Simulation summary

MACE-MPA-0 (machine-learned potential) run on Ge₃SnSi₂N₈ (Pm, No. 6) finished: longitudinal sound speed in the polycrystalline material = 7.281 km/s, transverse sound velocity v_t of the polycrystalline aggregate = 3.750 km/s, Debye temperature (elastic) = 537.2 K
DFT-PBE run on Sn₂Si₃Ge₃C₂ (P3m1, No. 156) finished: computed band-gap energy = 0.00 eV
DFT-PBE run on (112̄0)-oriented Zn₄MgS₅ surface (R3m, No. 160), 5.8 Å thick layer finished: ionisation energy = 6.14 eV
DFT-PBEsol run on (0001)-oriented β-tin(IV) nitride surface, 3.4 Å thick layer finished: average nearest-neighbor distance ⟨d_NN⟩ = 2.012 Å, extent of the slab's atomic coordinates along the surface normal = 3.017 Å, closest atom–atom distance = 1.997 Å
DFT-PBE run on dimanganese phosphide (P6̄2m, No. 189) finished: a = 6.072 Å, cell parameter along the c axis = 3.258 Å; vs measured: a = 6.074, c = 3.454 Å (Fe2P type)
DFT-PBE run on Sr2CuO3 (Immm), (001) surface, 12.7 Å film finished: surface formation energy = 0.58 J/m^2
DFT-HSE06 run on α-Sr₃P₂O₈ (R3̄m, No. 166) finished: computed maximum bandgap in the neighbourhood of the Fermi energy = 7.326 eV, computed gap between the highest occupied and lowest unoccupied levels = 7.326 eV
DFT-PBE run on (110)-oriented β-PbLi surface (Pm3̄m, No. 221), 17.6 Å thick layer (remark: doubtful) finished: density of states N(E) averaged over approximately E_F ± 0.2 eV = 0.329 states/eV per atom